First-principles data

α-cristobalite SiO2(101) with 4.9 single silanols per nm², band of the O-H stretch of OH bonded to Si (one mode per cell) at the reacting site before the step Zn-O-H* + HfCl4 → Zn-O-HfCl3* + HCl (earlier: ZnMe2 binds at O-H and loses Me as CH4, then H2O replaces the grafted group's Me with OH, releasing CH4), 1.6 nm² cell by PBEsol (remark: not checked against measurements) → infrared intensity (per cell, field normal to the surface) 3.3 km/mol
gallium mononitride [P6_3mc], lattice Ga atom given an initial recoil energy, wurtzite structure, bonded to 4 N, 192-atom cell at 0 K, kicked about 3° off [11-20], 33° from pointing at a bonded neighbour, on a line that passes 0.2 Å from the Ga atom 3.2 Å ahead, one trajectory after a recoil of 74 eV by r2SCAN molecular dynamics (remark: the pseudopotentials are a few % off in the closest collision) → distance of the struck atom from its site (at 57.84 fs) 2.61 Å, distance of the struck atom from its site (at 85.84 fs) 2.63 Å, distance of the struck atom from its site (at 129.03 fs) 2.31 Å, distance of the struck atom from its site (at 193.81 fs) 1.73 Å, distance of the struck atom from its site (at 290.8 fs) 1.22 Å, distance of the struck atom from its site (at 434.26 fs) 0.41 Å
(001)-(2×1) surface of Si with a Ge surface layer one atom thick, clean away from the reaction site, reaction SiHCl* → SiH* + Cl* (decomposition of an adsorbed fragment; the group's Cl moves to a surface Ge atom that is three or more bonds from its site) bridging neighbouring atoms of two dimers in one row (Ge and Ge), 2.36 nm² cell by transition-state theory on rev-vdW-DF2//r2SCAN+rVV10 (remark: r2SCAN+rVV10 missed its lab check on barriers; the reference surface relaxed to a lower form) → log10 of the rate constant of crossing the barrier in s⁻¹ (400 °C) 6.6, log10 of the rate constant of crossing the barrier in s⁻¹ (600 °C) 8.0, log10 of the rate constant of crossing the barrier in s⁻¹ (800 °C) 8.9, log10 of the rate constant of crossing the barrier in s⁻¹ (1000 °C) 9.6
cubic Y2O3 [Ia-3], Al on Y's site next to F on O's site, in its lowest form at each charge by HSE06 (remark: its two charges lie on unlike sites or axes; not checked against measurements) → transition level above valence band (0/-1) 5.10 eV, pressure coefficient of the transition level's height above the valence band (0/-1) 76 meV/GPa, pressure coefficient of the transition level's depth below the conduction band (0/-1) -47 meV/GPa
cuprite (red copper oxide), K_{i} diffusion, path: the lowest for long-range travel, charge +1 by PBEsol (remark: a rival form or path lies close; not checked against measurements) → migration volume (positive if pressure raises the barrier) -11.9 Å³, slope of the migration barrier with tensile biaxial strain in the (001) plane (minimum over orientations) -54 meV/%, slope of the migration barrier with tensile biaxial strain in the (001) plane (maximum over orientations) 63 meV/%, slope of the migration barrier with tensile strain under uniaxial stress along [110] (minimum over orientations) -74 meV/%, slope of the migration barrier with tensile strain under uniaxial stress along [110] (maximum over orientations) 59 meV/%
stepped Mo(321) with one top-plane Mo atom replaced by Zr by RPBE on rescaled rev-vdW-DF2 geometries (remark: the same calculation in rev-vdW-DF2 missed its lab check on pure metals) → substitution energy (Zr taken from solid Zr, Mo returned to solid Mo) -0.98 eV, segregation energy (from the like site 4.0 Å deep, negative if this site is favored) -0.83 eV
H-terminated Ge(111) (one H per top Ge atom) with 2.4 H per nm² replaced by Cl, removal of one surface atom as GeCl2(g), 1.25 nm² cell by HSE06//r2SCAN+rVV10 (remark: not checked against measurements; an upper bound; its electronic state is in doubt) → removal energy (at the easiest site found, with any ligands taken from the surface) 4.61 eV
(0001) surface of β-Si3N4 bearing 6.0 NH2 and 6.0 NH per square nanometer, band of the N-H stretch of weakly hydrogen-bonded NH2 bonded to Si (one mode per cell) at the reacting site after the step N-H* + HfI4 → N-HfI3* + HI, 1.5 nm² cell by rev-vdW-DF2 (remark: the product may have lower forms) → mean length of the stretching bonds 1.027 Å
hydroxylated (001) face of monoclinic-phase HfO2 bearing 7.6 bridging OH groups per square nanometer, C atom (in C8H25HfN4; bonded to 3 H and N; C-N 1.47 Å; one of 2 alike) of reacted Hf(NMe2)4 (turned into C8H25HfN4 (with H from the slab, on Hf and O)), coverage 0.95 per nm² by r2SCAN ΔSCF on r2SCAN+rVV10 geometries (remark: not checked against measurements; other products may be lower) → core-level C 1s binding-energy shift (relative to C bonded to 3 H and N in gaseous Hf(NMe2)4, a mean over 8 such atoms) -0.91 eV, initial-state part of the C 1s shift (relative to C bonded to 3 H and N in gaseous Hf(NMe2)4, a mean over 8 such atoms) 0.35 eV, final-state (screening) part of the C 1s shift (relative to C bonded to 3 H and N in gaseous Hf(NMe2)4, a mean over 8 such atoms) -1.26 eV
amorphous Ga2O3, Ga atom (bonded to 4 O; 3.32 Å from the defect) at interstitial H (charge -1; as a hydroxyl; nearest metals Ga at 2.5 Å, Ga at 2.5 Å, Ga at 2.7 Å, Ga at 3.2 Å and Ga at 3.2 Å) by LAK on r2SCAN geometries (remark: such values missed their lab check; a learned potential made the glass; metals trap two of the electrons) → quadrupole coupling C_Q of ⁷¹Ga -11.6 MHz
ordered Mg0.125Zn0.875Se [F-43m], Ge on the Mg site (Ge_{Mg}), an ordered alloy by r2SCAN → Bader charge of the Ge atom (defect charge +2) 1.05 e, Bader charge of the Ge atom (defect charge +1) 0.84 e, Bader charge of the Ge atom (defect charge 0) 0.73 e
adlayer of Cp on Al-terminated D023-ZrAl3(110), 1.47 nm² cell by r2SCAN+rVV10//rev-vdW-DF2 (remark: not checked against measurements) → mean formation energy per adsorbate (0.7 per nm², against CH4(g) and H2(g)) 5.58 eV, mean formation energy per adsorbate (1.4 per nm², against CH4(g) and H2(g)) 5.60 eV, mean formation energy per adsorbate (2.0 per nm², against CH4(g) and H2(g)) 5.62 eV, mean formation energy per adsorbate (2.7 per nm², against CH4(g) and H2(g)) 5.74 eV, mean formation energy per adsorbate (3.4 per nm², against CH4(g) and H2(g)) 5.93 eV, mean formation energy per adsorbate (4.1 per nm², against CH4(g) and H2(g)) 6.04 eV
boundary diffusion of interstitial O along the [1-10]-axis Σ3 (112) symmetric tilt grain boundary in CsCl-type IrAl by r2SCAN (remark: not checked against measurements) → migration barrier in the easiest direction minus the bulk's, plus the segregation energy -0.55 eV
chlorinated α-phase Al2O3(0001) bearing 5.1 terminal chlorine (Cl) and 5.1 bridging OH groups per nm², C atom (in C9H24HfN3; bonded to 2 H, N and C; one of 3 alike) of the adsorbed product of the step O-H* + Hf(NEtMe)4 → O-Hf(NEtMe)3* + HNEtMe, coverage 0.73 per nm² by HSE06 ΔSCF on r2SCAN+rVV10 geometries (remark: not checked against measurements; the product may have lower forms) → core-level C 1s binding-energy shift (relative to C bonded to 2 H, N and C in gaseous Hf(NEtMe)4) 1.47 eV
gaseous CrCp(CO)2(NO)⁺, doublet, cation of: dicarbonyl(cyclopentadienyl)(nitrosyl)chromium by ωB97X-D3(BJ) → shortest Cr-C distance (center to ligand) 2.023 Å, longest Cr-C distance (center to ligand) 2.207 Å, Cr-N distance 1.713 Å, C-Cr-C angle 95 degrees, C-Cr-Cp angle 121 degrees, smallest C-Cr-N angle 94 degrees
bilayer of BiTeCl (Cl-Bi-Te from the bottom) on BiTeCl (Te-Bi-Cl from the bottom) in AbC AcB stacking, sites lettered from the bottom, anions in capitals by HSE06 on r2SCAN+rVV10 geometries (remark: not checked against measurements) → mean electrostatic potential at the upper layer's atoms minus the lower's -60.5 mV